First-principles data

Compound; Space group; System; Functional; Result
Hf2CN; R3m; neutral carbon self-interstitial, 28-atom cell, from the pure elements; DFT (PBEsol); formation enthalpy 1.21 eV
CaPd2Sn; Pna21; (100) surface, 3.7 Å film; DFT-LDA; work function Φ 3.13 eV
GaCoRuSi; F-43m; neutral cobalt vacancy, 32-atom cell, from the pure elements; PET-OMat-S (machine-learned potential); formation enthalpy 0.95 eV
Pt2Co; P-62m; (10-10) surface plane, 18.9 Å film; HISS; computed band gap 0.00 eV